Calculated properties

PtAl intermetallic in P2₁3, No. 198, freestanding 0.73 nm (100) film, thickness 6 atomic layers, each face terminated by Al and Pt and cut 0.92 Å above the subsurface Al/Pt layer, ordered H adatoms on the top face only, areal density 4.2 nm⁻² / RPBE on rescaled r2SCAN geometries (remark: not checked against measurements) / energy of adsorption per hydrogen atom from 1/2 H₂, negative when bound, neglecting zero-point vibrations: -0.10 eV
initially bare Au(100), after adsorbing 8.9 H per nm², removal of one surface atom as Au(g), 1.34 nm² cell / rev-vdW-DF2//r2SCAN+rVV10 (remark: not checked against measurements; an upper bound) / energy of removal at the most favourable site found, using surface ligands where any are needed: 3.82 eV